DFT results

[HSE] BaYZn4 [Immm], on the lattice of CaYZn4: DOS within ~0.2 eV of E_F = 0.619 states/eV per atom
[GGA-PBEsol] MgCdGe4 [P2/m]: DOS within ~0.4 eV of E_F = 0.283 states/eV per atom, highest Γ-point phonon frequency of the simulation cell = 264.9 1/cm, energy of mixing ΔE_mix (reference states: MgGe2 and CdGe2, both in space group R-3m) = 7.661 meV atom⁻¹